We ran r²SCAN+rVV10 on La2NiS6Zn (Pc, no. 7) and found that its ΔHf is -1.52 eV per atom.
We ran r²SCAN+U on FeO6Si2 (C2, no. 5) and found that its atomic volume is 13.5 Å³ per atom.